harmonic transition-state theory on optB88-vdW//rev-vdW-DF2 gives the reaction Ni(EtCp)2* → Ni(EtCp)* + (EtCp)* on Al/Ni-terminated NiAl(110) precovered with 7.3 CH3 per nm² (1.64 nm² cell) (remark: the same calculation in rev-vdW-DF2 missed its lab check on clean surfaces' barriers; the barrier may be too high, as the path starts above the reactants' lowest state; a lower path, on which other bonds change too, may exist; may be too fast, as any rise to the separated fragments isn't counted) a log10 of the forward rate constant in s⁻¹ at 200 °C of -15.1, a log10 of the forward rate constant in s⁻¹ at 300 °C of -10.3, a log10 of the forward rate constant in s⁻¹ at 400 °C of -7.0 and a log10 of the reactive uptake coefficient at 300 °C, excluding site blocking by the layer of -21.2.